Simulation summary

With r²SCAN, we obtain for MgNi2In2 (space group P-3m1) an Im ε_inter at ħω = 0.5 eV of 16, an Im ε_inter at ħω = 0.75 eV of 23, an Im ε_inter at ħω = 1 eV of 14, an Im ε_inter at ħω = 1.25 eV of 15, an Im ε_inter at ħω = 1.5 eV of 12 and an Im ε_inter at ħω = 2 eV of 9.3.
With r²SCAN, we obtain for Ta₂W₄Mo (space group R3̄m) an Im ε_inter at ħω = 0.5 eV of 51, an Im ε_inter at ħω = 0.75 eV of 40, an Im ε_inter at ħω = 1 eV of 42, an Im ε_inter at ħω = 1.25 eV of 36, an Im ε_inter at ħω = 1.5 eV of 32 and an Im ε_inter at ħω = 2 eV of 25.
With r²SCAN, we obtain for Sc6Ru5Pd (space group Immm) an Im ε_inter at ħω = 0.5 eV of 62, an Im ε_inter at ħω = 0.75 eV of 24, an Im ε_inter at ħω = 1 eV of 13, an Im ε_inter at ħω = 1.25 eV of 8.9, an Im ε_inter at ħω = 1.5 eV of 9.5 and an Im ε_inter at ħω = 2 eV of 12.
Calculations on Co₄PdS₈ (space group C2/m) with r²SCAN yield an Im ε_inter at ħω = 3 eV of 11 and an Im ε_inter at ħω = 5 eV of 6.3.
With r²SCAN, we obtain for Pd₄CuAu (space group P4/mmm) an Im ε_inter at ħω = 0.5 eV of 69, an Im ε_inter at ħω = 0.75 eV of 53, an Im ε_inter at ħω = 1 eV of 38, an Im ε_inter at ħω = 1.25 eV of 30, an Im ε_inter at ħω = 1.5 eV of 24 and an Im ε_inter at ħω = 2 eV of 17.
Calculations on Hf₂Ir (space group Fd3̄m) with r²SCAN yield an Im ε_inter at ħω = 3 eV of 22 and an Im ε_inter at ħω = 5 eV of 13.
Calculations on Sc₃Ag (space group Immm) with r²SCAN yield an Im ε_inter at ħω = 0.5 eV of 72, an Im ε_inter at ħω = 0.75 eV of 46, an Im ε_inter at ħω = 1 eV of 29, an Im ε_inter at ħω = 1.25 eV of 22, an Im ε_inter at ħω = 1.5 eV of 18 and an Im ε_inter at ħω = 2 eV of 15.
Calculations on YSc₂CBi (space group P4/mmm) with r²SCAN yield an Im ε_inter at ħω = 3 eV of 9.7 and an Im ε_inter at ħω = 5 eV of 10.
Calculations on MgTaFe₄ (space group F4̄3m) with r²SCAN yield an Im ε_inter at ħω = 0.5 eV of 73, an Im ε_inter at ħω = 0.75 eV of 60, an Im ε_inter at ħω = 1 eV of 40, an Im ε_inter at ħω = 1.25 eV of 37, an Im ε_inter at ħω = 1.5 eV of 37 and an Im ε_inter at ħω = 2 eV of 25.
Calculations on Pt₂CuAl (space group P4/mmm) with r²SCAN yield an Im ε_inter at ħω = 0.5 eV of 19, an Im ε_inter at ħω = 0.75 eV of 33, an Im ε_inter at ħω = 1 eV of 54, an Im ε_inter at ħω = 1.25 eV of 52, an Im ε_inter at ħω = 1.5 eV of 33 and an Im ε_inter at ħω = 2 eV of 22.
Calculations on BaSnAsO (space group P6₃mc) with r2SCAN+rVV10 yield an Im ε_inter at ħω = 0.5 eV of 0.07, an Im ε_inter at ħω = 0.75 eV of 0.00, an Im ε_inter at ħω = 1 eV of 0.00, an Im ε_inter at ħω = 1.25 eV of 0.00, an Im ε_inter at ħω = 1.5 eV of 0.00 and an Im ε_inter at ħω = 2 eV of 6.1.
With r²SCAN, we obtain for Ho₃Ag₄Sn₄ (space group Immm) an Im ε_inter at ħω = 0.5 eV of 36, an Im ε_inter at ħω = 0.75 eV of 21, an Im ε_inter at ħω = 1 eV of 16, an Im ε_inter at ħω = 1.25 eV of 16, an Im ε_inter at ħω = 1.5 eV of 21 and an Im ε_inter at ħω = 2 eV of 19.
With r²SCAN, we obtain for Y₂Cu₂Ga (space group C2/c) an Im ε_inter at ħω = 3 eV of 6.4 and an Im ε_inter at ħω = 5 eV of 7.7.
With r²SCAN, we obtain for ScMgZr₂N (space group P4/mmm) an Im ε_inter at ħω = 0.5 eV of 6.9, an Im ε_inter at ħω = 0.75 eV of 13, an Im ε_inter at ħω = 1 eV of 28, an Im ε_inter at ħω = 1.25 eV of 26, an Im ε_inter at ħω = 1.5 eV of 22 and an Im ε_inter at ħω = 2 eV of 16.
Calculations on SrCu9Ge4 (space group I4/mcm) with r²SCAN yield an Im ε_inter at ħω = 3 eV of 12 and an Im ε_inter at ħω = 5 eV of 7.1.
With r²SCAN, we obtain for Ba2MgAg2 (space group C2/m) an Im ε_inter at ħω = 0.5 eV of 64, an Im ε_inter at ħω = 0.75 eV of 45, an Im ε_inter at ħω = 1 eV of 35, an Im ε_inter at ħω = 1.25 eV of 24, an Im ε_inter at ħω = 1.5 eV of 18 and an Im ε_inter at ħω = 2 eV of 9.1.
With r²SCAN, we obtain for Mg5Si3 (space group I4/mcm) an Im ε_inter at ħω = 0.5 eV of 36, an Im ε_inter at ħω = 0.75 eV of 34, an Im ε_inter at ħω = 1 eV of 17, an Im ε_inter at ħω = 1.25 eV of 15, an Im ε_inter at ħω = 1.5 eV of 20 and an Im ε_inter at ħω = 2 eV of 29.
With r²SCAN, we obtain for Sc₅Co₄Sn (space group P4/mmm) an Im ε_inter at ħω = 0.5 eV of 29, an Im ε_inter at ħω = 0.75 eV of 23, an Im ε_inter at ħω = 1 eV of 21, an Im ε_inter at ħω = 1.25 eV of 19, an Im ε_inter at ħω = 1.5 eV of 19 and an Im ε_inter at ħω = 2 eV of 18.
With r2SCAN+rVV10, we obtain for HfTeS (space group P3m1) an Im ε_inter at ħω = 0.5 eV of 0.00, an Im ε_inter at ħω = 0.75 eV of 0.52, an Im ε_inter at ħω = 1 eV of 7.1, an Im ε_inter at ħω = 1.25 eV of 7.7, an Im ε_inter at ħω = 1.5 eV of 14 and an Im ε_inter at ħω = 2 eV of 13.
With r²SCAN, we obtain for La₂Pd₄AgGa₃ (space group P4̄m2) an Im ε_inter at ħω = 0.5 eV of 101, an Im ε_inter at ħω = 0.75 eV of 44, an Im ε_inter at ħω = 1 eV of 33, an Im ε_inter at ħω = 1.25 eV of 21, an Im ε_inter at ħω = 1.5 eV of 15 and an Im ε_inter at ħω = 2 eV of 9.9.
Calculations on Ca2Ag4In3 (space group Cmce) with r²SCAN yield an Im ε_inter at ħω = 3 eV of 5.6 and an Im ε_inter at ħω = 5 eV of 4.4.
Calculations on Hf₂NiPtCu₂Al₂ (space group P4̄m2) with r²SCAN yield an Im ε_inter at ħω = 3 eV of 14 and an Im ε_inter at ħω = 5 eV of 12.
With r²SCAN, we obtain for CrCo₂GaC (space group P4/mmm) an Im ε_inter at ħω = 0.5 eV of 22, an Im ε_inter at ħω = 0.75 eV of 26, an Im ε_inter at ħω = 1 eV of 18, an Im ε_inter at ħω = 1.25 eV of 20, an Im ε_inter at ħω = 1.5 eV of 20 and an Im ε_inter at ħω = 2 eV of 19.
Calculations on ThCuPO (space group P4/nmm) with r²SCAN yield an Im ε_inter at ħω = 3 eV of 18 and an Im ε_inter at ħω = 5 eV of 5.8.
Calculations on RuRh₅ (space group Cmmm) with r²SCAN yield an Im ε_inter at ħω = 0.5 eV of 241, an Im ε_inter at ħω = 0.75 eV of 108, an Im ε_inter at ħω = 1 eV of 71, an Im ε_inter at ħω = 1.25 eV of 60, an Im ε_inter at ħω = 1.5 eV of 52 and an Im ε_inter at ħω = 2 eV of 35.
With r²SCAN, we obtain for NiRuCuSi (space group F4̄3m) an Im ε_inter at ħω = 0.5 eV of 25, an Im ε_inter at ħω = 0.75 eV of 38, an Im ε_inter at ħω = 1 eV of 33, an Im ε_inter at ħω = 1.25 eV of 24, an Im ε_inter at ħω = 1.5 eV of 31 and an Im ε_inter at ħω = 2 eV of 16.
Calculations on LaSc2Pd9 (space group P4/mmm) with r²SCAN yield an Im ε_inter at ħω = 0.5 eV of 25, an Im ε_inter at ħω = 0.75 eV of 6.3, an Im ε_inter at ħω = 1 eV of 4.3, an Im ε_inter at ħω = 1.25 eV of 8.9, an Im ε_inter at ħω = 1.5 eV of 13 and an Im ε_inter at ħω = 2 eV of 22.
Calculations on Fe₂CoZn (space group P4/mmm) with r²SCAN yield an Im ε_inter at ħω = 0.5 eV of 43, an Im ε_inter at ħω = 0.75 eV of 56, an Im ε_inter at ħω = 1 eV of 56, an Im ε_inter at ħω = 1.25 eV of 45, an Im ε_inter at ħω = 1.5 eV of 33 and an Im ε_inter at ħω = 2 eV of 21.
With r²SCAN, we obtain for Co₃Ni₄ (space group I4/mmm) an Im ε_inter at ħω = 0.5 eV of 66, an Im ε_inter at ħω = 0.75 eV of 56, an Im ε_inter at ħω = 1 eV of 36, an Im ε_inter at ħω = 1.25 eV of 28, an Im ε_inter at ħω = 1.5 eV of 24 and an Im ε_inter at ħω = 2 eV of 21.
Calculations on Ti₂Pd₅Cu (space group I4/mmm) with r²SCAN yield an Im ε_inter at ħω = 3 eV of 21 and an Im ε_inter at ħω = 5 eV of 6.0.
With r²SCAN, we obtain for ThCr2B6 (space group Immm) an Im ε_inter at ħω = 3 eV of 11 and an Im ε_inter at ħω = 5 eV of 11.
With r²SCAN, we obtain for Ca₂PdCu₃Sn₄ (space group P4̄m2) an Im ε_inter at ħω = 3 eV of 11 and an Im ε_inter at ħω = 5 eV of 6.2.